Y$_2$AlSi$_2$ (space group P4/mbm, No. 127) was studied in DFT (r2SCAN), where its net magnetization equals 0.00 μ_B/atom.
Within DFT (r2SCAN), Ba$_2$SrAl$_2$As$_2$P$_2$ (space group C2/c, No. 15) is found to have a net magnetization of 0.00 μ_B/atom.
Within DFT (r2SCAN), Sc8WN10 (space group C2/m) is found to have a net magnetization of 0.00 μ_B/atom.
Cr$_4$B$_3$N (space group Cmcm, No. 63) was studied in DFT (r2SCAN), where its net magnetization equals 0.21 μ_B/atom.